Within HSE06 + spin-orbit coupling, the AlAsP (12.5% P)/GeSn (6.25% Sn) heterojunction, (110) orientation, at the in-plane lattice constant of Ge is found to have a VBO (AlAs0.875P0.125 relative to Ge0.9375Sn0.0625) of -1.46 eV, a computed energy gap of AlAs0.875P0.125 of 1.99 eV and a computed energy gap of Ge0.9375Sn0.0625 of 0.482 eV.

Within HSE06 + spin-orbit coupling, the In0.1875Al0.6875Ga0.125As/AlAsP (18.75% P) heterojunction, (001) orientation, at the in-plane lattice constant of GaAs is found to have a CBO (AlAs0.8125P0.1875 relative to In0.1875Al0.6875Ga0.125As) of -0.208 eV, a VBO (In0.1875Al0.6875Ga0.125As relative to AlAs0.8125P0.1875) of 0.324 eV, a computed energy gap of In0.1875Al0.6875Ga0.125As of 1.84 eV and a computed energy gap of AlAs0.8125P0.1875 of 1.96 eV.